Zn diffusion along the coincidence interface of Cu(111) with C-terminated 3C-SiC(-1-1-1), matched at 13:9 surface cells, rotated by 13.9°, SiC strained by -1.4% and -1.4% by RPBE (remark: the same calculation in r2SCAN missed its lab check; an idealized interface) -> E_m of the substitutional Zn–Cu vacancy pair along [-101] 0.54 eV, E_m of the substitutional Zn–Cu vacancy pair along [1-21] 0.54 eV
Zn diffusion along the Σ17 (410)[001] symmetric tilt grain boundary in fcc Cu by DFT (PBEsol) (remark: the same calculation in r2SCAN missed its lab check) -> E_m of the substitutional Zn–Cu vacancy pair along [001] 0.68 eV, E_m of the substitutional Zn–Cu vacancy pair along [1-40] 0.91 eV, Zn interstitial(cy) migration barrier along [001] 0.32 eV